Calculated properties

InGa₃TeSe₃ (space group Cm, no. 8), isolated sheet, 2 ML by PBEsol+D3(BJ) (remark: doubtful) -> E_vac − E_CBM 4.48 eV
spinel magnesium scandium selenide (space group Fd3̄m, no. 227), neutral interstitial magnesium (Mgᵢ), 28-atom simulation cell, with respect to the elemental phases by DFT (PBEsol) -> formation energy E_f 0.31 eV
Hf3TiP4 (space group P3m1), (11-20) surface, 9.0 Å film by DFT (r2SCAN) -> electronic DOS in a window of about ±0.2 eV centered on the Fermi energy 0.498 states/eV per atom
In₂Cu₂Hf₂Se₅S (space group Pm, no. 6) by DFT (r2SCAN) -> volume 24.0 Å³ per atom
Rb₄AlIn₃Bi₄H₄ (space group P3m1, no. 156) by hybrid DFT (HSE06) -> alloy formation enthalpy from the P3m1 parent compounds RbInBiH and RbAlBiH 1.060 meV/atom
Pd₈Ag (space group C2/m, no. 12) by MS-B86bl -> computed band gap 0.00 eV
SrAg₂SnS₃Se (space group P1, no. 1), neutral interstitial sulfur (Sᵢ), simulation box of 32 atoms by hybrid DFT (HSE06) -> computed largest energy gap near the Fermi level 1.248 eV, computed gap between the highest occupied and lowest unoccupied levels 1.248 eV
CsAlH₂ (space group Cmcm, no. 63), neutral hydrogen vacancy defect (Vac_H), simulation box of 64 atoms by DFT (PBEsol) -> cell spin magnetic moment 1 μB, maximum local spin moment 0.044 μB